Computed values

rev-vdW-DF2 predicts that iridium cluster (4 atoms) on SiO2 (α-cristobalite, (101) surface, 4.9 NH2 per nm²) (most stable cluster geometry obtained, surface reaction not included) (remark: the same calculation in r2SCAN+rVV10 missed its lab check; may include a change of the surface itself; rests on an intact structure that is metastable against reacting with the surface; the surface is metastable, as it has a lower form) has an island binding energy per atom with respect to well-separated adatoms (> 0 if bound) of 1.23 eV, a formation energy per atom with respect to bulk metal of 3.26 eV, an average binding energy per atom of the supported cluster, free-atom reference (positive = bound) of 4.45 eV and a dissociation energy into adsorbed 2-atom and 2-atom clusters of 3.38 eV.
RPBE predicts that 3-atom Ni cluster on the TiN(111) surface terminated with a monolayer of NH substituting for the next N layer (most stable cluster geometry obtained, surface reaction not included) (remark: the same calculation in r2SCAN+rVV10 missed its lab check; a cluster reacted with the surface in this method; an idealized termination) has an island binding energy per atom with respect to well-separated adatoms (> 0 if bound) of 0.43 eV, a formation energy per atom with respect to bulk metal of 1.39 eV and an average binding energy per atom of the supported cluster, free-atom reference (positive = bound) of 2.74 eV.
PBEsol predicts that a 6-atom Mo cluster on Si(111), with one CH3 on each top Si atom (lowest form found, unreacted with the surface) (remark: the same calculation in r2SCAN+rVV10 missed its lab check; an atom lies within the surface; includes the cost of raising sunken adatoms to the surface; rests on an intact structure that is metastable against reacting with the surface) has an island binding energy per atom with respect to well-separated adatoms (> 0 if bound) of 0.57 eV and a binding energy of one atom to the rest of the adsorbed cluster, relative to an isolated adatom (positive if bound) of 2.32 eV.
PBEsol gives a 5-atom indium nucleus on the clean α-Al2O3(0001) surface (most stable cluster geometry obtained, surface reaction not included) (remark: the same calculation in r2SCAN+rVV10 missed its lab check; the flat form isn't level) an island binding energy per atom with respect to well-separated adatoms (> 0 if bound) of 0.59 eV, a binding energy of one atom to the rest of the adsorbed cluster, relative to an isolated adatom (positive if bound) of 0.65 eV, an average binding energy per atom of the supported cluster, free-atom reference (positive = bound) of 2.22 eV and a dissociation energy into adsorbed 3-atom and 2-atom clusters of 0.97 eV.
PBEsol predicts that Nb_5 on single-layer MoS2 (most stable cluster geometry obtained, surface reaction not included) (remark: the same calculation in r2SCAN+rVV10 missed its lab check; rests on an intact structure that is metastable against reacting with the surface) has an island binding energy per atom with respect to well-separated adatoms (> 0 if bound) of 2.24 eV, a binding energy of one atom to the rest of the adsorbed cluster, relative to an isolated adatom (positive if bound) of 2.84 eV, a formation energy per atom with respect to bulk metal of 2.28 eV and a dissociation energy into adsorbed 3-atom and 2-atom clusters of 2.85 eV.
PBEsol gives the clean AlN(10-10) surface with an adsorbed Ir_2 cluster (most stable cluster geometry obtained, surface reaction not included) (remark: the same calculation in r2SCAN+rVV10 missed its lab check) an island binding energy per atom with respect to well-separated adatoms (> 0 if bound) of 1.00 eV, a binding energy of one atom to the rest of the adsorbed cluster, relative to an isolated adatom (positive if bound) of 2.00 eV, a formation energy per atom with respect to bulk metal of 2.86 eV and an average binding energy per atom of the supported cluster, free-atom reference (positive = bound) of 5.52 eV.
PBEsol gives W ad-cluster of 2 atoms on Ti(0001) (most stable cluster geometry obtained, surface reaction not included) (remark: the same calculation in r2SCAN+rVV10 missed its lab check; includes a change of the slab's own moment; the program warned about an electronic state; the slab's magnetism may be an artefact) an island binding energy per atom with respect to well-separated adatoms (> 0 if bound) of 0.51 eV, a binding energy of one atom to the rest of the adsorbed cluster, relative to an isolated adatom (positive if bound) of 1.02 eV, a formation energy per atom with respect to bulk metal of 1.83 eV and an average binding energy per atom of the supported cluster, free-atom reference (positive = bound) of 7.31 eV.
PBEsol gives a supported Fe_5 cluster on bare m-HfO2(-111) (most stable cluster geometry obtained, surface reaction not included) (remark: the same calculation in r2SCAN+rVV10 missed its lab check; rests on an intact structure that is metastable against reacting with the surface) an island binding energy per atom with respect to well-separated adatoms (> 0 if bound) of 1.70 eV and a binding energy of one atom to the rest of the adsorbed cluster, relative to an isolated adatom (positive if bound) of 2.36 eV.
RPBE gives Ir ad-cluster of 6 atoms on Ru(0001) (most stable cluster geometry obtained, surface reaction not included) (remark: the same calculation in r2SCAN+rVV10 missed its lab check; a larger cell may hold a lower, longer shape) an island binding energy per atom with respect to well-separated adatoms (> 0 if bound) of 0.54 eV, a binding energy of one atom to the rest of the adsorbed cluster, relative to an isolated adatom (positive if bound) of 1.11 eV, a formation energy per atom with respect to bulk metal of 0.56 eV, an average binding energy per atom of the supported cluster, free-atom reference (positive = bound) of 5.97 eV, a dissociation energy into adsorbed 4-atom and 2-atom clusters of 1.56 eV and a dissociation energy into adsorbed 3-atom and 3-atom clusters of 1.50 eV.
r2SCAN+rVV10 predicts that Ti ad-cluster of 2 atoms on Ta(110) (most stable cluster geometry obtained, surface reaction not included) (remark: this method missed its lab check) has an island binding energy per atom with respect to well-separated adatoms (> 0 if bound) of 0.11 eV, a binding energy of one atom to the rest of the adsorbed cluster, relative to an isolated adatom (positive if bound) of 0.21 eV, a formation energy per atom with respect to bulk metal of 0.16 eV and an average binding energy per atom of the supported cluster, free-atom reference (positive = bound) of 4.72 eV.
PBEsol gives a 4-atom Pt cluster on bare θ-TaN(0001), ending in Ta (lowest form found, unreacted with the surface) (remark: the same calculation in r2SCAN+rVV10 missed its lab check) an island binding energy per atom with respect to well-separated adatoms (> 0 if bound) of -0.01 eV, a binding energy of one atom to the rest of the adsorbed cluster, relative to an isolated adatom (positive if bound) of 0.02 eV, a formation energy per atom with respect to bulk metal of -1.31 eV and a dissociation energy into adsorbed 2-atom and 2-atom clusters of 0.19 eV.